Compound & Space group & Case & lab value & Theory & Result \\
\hline
AlSiP$_{3}$ & Pnma & - & - & r2SCAN+rVV10 & density ρ 2.67 g/cc; decomposition energy (negative if stable) 76 meV per atom; cohesive energy E$_{c}$ 4.16 eV atom⁻¹ \\
Ge4SeS3 & P-1 & - & - & r2SCAN+D4 & density ρ 4.40 g/cc; decomposition energy (negative if stable) 21 meV per atom \\
CaGe$_{5}$(P$_{2}$Se$_{6}$)$_{3}$ & P1 & - & - & r2SCAN+rVV10 & density ρ 4.44 g/cc; decomposition energy (negative if stable) 46 meV per atom; cohesive energy E$_{c}$ 3.39 eV atom⁻¹ \\
SrCaMg4BiSb3 & P3m1 & - & - & r2SCAN & density ρ 4.45 g/cc; decomposition energy (negative if stable) 3 meV per atom; cohesive energy E$_{c}$ 2.93 eV atom⁻¹ \\
ScHgPb & F$\bar{4}$3m & - & - & r2SCAN & density ρ 9.41 g/cc; decomposition energy (negative if stable) 217 meV per atom; cohesive energy E$_{c}$ 2.57 eV atom⁻¹; density of states at the Fermi energy 0.75 per eV per atom \\
ZnAl5As6 & P31m & - & - & r2SCAN & density ρ 3.94 g/cc; decomposition energy (negative if stable) 58 meV per atom; cohesive energy E$_{c}$ 3.55 eV atom⁻¹; density of states at the Fermi energy 0.28 per eV per atom \\
BiF$_{3}$ & R$\bar{3}$c & - & BiF3 (cubic D03 type, Fm-3m): density = 8.73 g/cm³; BiF3 (phase not stated): cohesive energy = 3.47 eV per atom (heats of formation) & r2SCAN & density ρ 4.78 g/cc; decomposition energy (negative if stable) 110 meV per atom; cohesive energy E$_{c}$ 3.71 eV atom⁻¹ \\
TiReC$_{2}$ & P6$_{3}$/mmc & - & - & PBEsol & density ρ 10.96 g/cc; decomposition energy (negative if stable) 175 meV per atom; density of states at the Fermi energy 0.66 per eV per atom \\
Li$_{16}$Cu$_{5}$Al$_{11}$ & F$\bar{4}$3m & - & - & PBEsol & density ρ 2.66 g/cc; decomposition energy (negative if stable) 8 meV per atom; density of states at the Fermi energy 0.24 per eV per atom \\
Cu$_{4}$Pt$_{3}$O$_{8}$ & R$\bar{3}$m & - & - & r2SCAN+U & density ρ 8.57 g/cc; decomposition energy (negative if stable) 189 meV per atom \\
SnSiTe$_{2}$ & Cm & - & - & r2SCAN+rVV10 & density ρ 5.87 g/cc; decomposition energy (negative if stable) 193 meV per atom; cohesive energy E$_{c}$ 3.32 eV atom⁻¹ \\
Zr$_{6}$TaN$_{7}$ & R$\bar{3}$ & - & - & r2SCAN & density ρ 8.30 g/cc; decomposition energy (negative if stable) 64 meV per atom; cohesive energy E$_{c}$ 7.21 eV atom⁻¹; density of states at the Fermi energy 0.33 per eV per atom \\
Tl$_{2}$SeO$_{3}$ & P$\bar{3}$ & - & - & r2SCAN+rVV10 & density ρ 7.43 g/cc; cohesive energy E$_{c}$ 3.56 eV atom⁻¹ \\
SrLaO$_{2}$ & I4$_{1}$/amd & - & - & r2SCAN & density ρ 6.31 g/cc; decomposition energy (negative if stable) 94 meV per atom; cohesive energy E$_{c}$ 5.80 eV atom⁻¹; density of states at the Fermi energy 0.32 per eV per atom \\
Ga$_{3}$Ir$_{4}$As$_{3}$Se$_{6}$ & R3 & non-spin-polarized & - & r2SCAN+rVV10 & density ρ 8.77 g/cc; cohesive energy E$_{c}$ 4.52 eV atom⁻¹ \\
Cs$_{3}$Au$_{7}$ & P$\bar{1}$ & - & - & rev-vdW-DF2 & density ρ 9.86 g/cc; decomposition energy (negative if stable) 47 meV per atom; density of states at the Fermi energy 0.30 per eV per atom \\
NaRaH$_{3}$ & Imma & - & - & r2SCAN & density ρ 5.08 g/cc; decomposition energy (negative if stable) -1 meV per atom; cohesive energy E$_{c}$ 2.35 eV atom⁻¹ \\
LiHf$_{2}$Ge$_{2}$ & P4/mbm & - & - & PBEsol & density ρ 9.80 g/cc; decomposition energy (negative if stable) 104 meV per atom; density of states at the Fermi energy 0.28 per eV per atom \\
CsNaIn$_{2}$Te$_{4}$ & P4/mcc & - & - & r2SCAN+rVV10 & density ρ 5.39 g/cc; decomposition energy (negative if stable) 9 meV per atom; cohesive energy E$_{c}$ 2.97 eV atom⁻¹ \\
MnTi3Cl8 & P-3m1 & - & - & r2SCAN+U+rVV10 & density ρ 2.90 g/cc; decomposition energy (negative if stable) 3 meV per atom \\
Ni$_{8}$Ge$_{3}$O$_{12}$(AsO$_{4}$) & Pm & - & - & r2SCAN & density ρ 6.02 g/cc; decomposition energy (negative if stable) 42 meV per atom; cohesive energy E$_{c}$ 4.87 eV atom⁻¹ \\
Mo$_{6}$B$_{5}$ & Amm2 & - & - & PBEsol & density ρ 8.78 g/cc; decomposition energy (negative if stable) 59 meV per atom; density of states at the Fermi energy 0.56 per eV per atom \\
Cu$_{3}$Zn$_{2}$AsO$_{6}$ & R$\bar{3}$c & - & - & r2SCAN & density ρ 6.11 g/cc; decomposition energy (negative if stable) 12 meV per atom; cohesive energy E$_{c}$ 4.02 eV atom⁻¹ \\
SbNOF6 & Pa-3 & - & - & r2SCAN+rVV10 & density ρ 3.66 g/cc; cohesive energy E$_{c}$ 3.68 eV atom⁻¹ \\
Mo$_{4}$C$_{15}$O$_{3}$N$_{4}$Cl$_{8}$ & Amm2 & - & - & r2SCAN+rVV10 & density ρ 3.34 g/cc; decomposition energy (negative if stable) 127 meV per atom; cohesive energy E$_{c}$ 5.77 eV atom⁻¹; density of states at the Fermi energy 0.28 per eV per atom \\
Ti$_{2}$GeO$_{6}$ & P4$_{2}$/mnm & - & - & r2SCAN & density ρ 4.85 g/cc; decomposition energy (negative if stable) 34 meV per atom; cohesive energy E$_{c}$ 6.16 eV atom⁻¹ \\
HfTa2Nb4 & I4/mmm & - & - & r2SCAN & density ρ 11.61 g/cc; decomposition energy (negative if stable) 47 meV per atom; cohesive energy E$_{c}$ 6.81 eV atom⁻¹; density of states at the Fermi energy 1.45 per eV per atom \\
Ba$_{2}$Ca$_{2}$Sb$_{2}$O & I4/mmm & - & - & r2SCAN+rVV10 & density ρ 4.85 g/cc; decomposition energy (negative if stable) -49 meV per atom; cohesive energy E$_{c}$ 4.39 eV atom⁻¹ \\
GaO & Pnnm & - & - & r2SCAN & density ρ 4.61 g/cc; decomposition energy (negative if stable) 37 meV per atom; cohesive energy E$_{c}$ 4.57 eV atom⁻¹ \\
Cu$_{2}$Be$_{3}$O$_{4}$ & R$\bar{3}$m & - & - & r2SCAN+U & density ρ 4.56 g/cc; decomposition energy (negative if stable) 201 meV per atom \\
LaAuIn$_{4}$ & Cmcm & - & - & r2SCAN & density ρ 8.77 g/cc; decomposition energy (negative if stable) 18 meV per atom; cohesive energy E$_{c}$ 3.34 eV atom⁻¹; density of states at the Fermi energy 0.38 per eV per atom \\
Sc$_{3}$Ga$_{4}$O$_{10}$ & R$\bar{3}$m & - & - & r2SCAN & density ρ 4.85 g/cc; decomposition energy (negative if stable) 106 meV per atom; cohesive energy E$_{c}$ 5.78 eV atom⁻¹; density of states at the Fermi energy 0.13 per eV per atom \\